Simulation summary

Calculations on interstitial carbon at the coincidence boundary between IrAl(110) and the O-terminated (0001) surface of α-quartz SiO2 (most stable site, one solute atom per 1.27 nm², matched at 10:6 surface cells, rotated by 0°, SiO2 strained by 1.4% and -0.6%) with r2SCAN (remark: an idealized interface, with no sites tried inside the SiO2; the partner has distorted; the host has moments that may be an artifact) yield a shortest C–Ir interatomic distance involving the solute of 1.83 Å, a Bader charge of the C solute of -0.47 e and a Voronoi polyhedral volume of the C solute atom of 15.3 Å³.